Formula; Case; Theory; Remark; Result
reaction CO* → C* + O* on Al/Ni-terminated NiAl(110) precovered with 4.3 CO per nm²; supercell area of 0.94 nm²; optB88-vdW//rev-vdW-DF2; not checked against measurements; reaction energy (each species adsorbed separately) -0.49 eV
CH₃-functionalized a-SiO₂ with 4.1 Si-CH₃ sites per nm²; "O atom (in a molecule with no bond to the surface; bonded to S; one of 2 alike) of intact adsorbed MeSO3H, 0.69 nm⁻² coverage"; PBEsol ΔSCF on r2SCAN+rVV10 geometries; "not checked against measurements; one small patch, and a learned potential made the glass"; core-level O 1s binding-energy shift (relative to O bonded to S in gaseous MeSO3H) -1.76 eV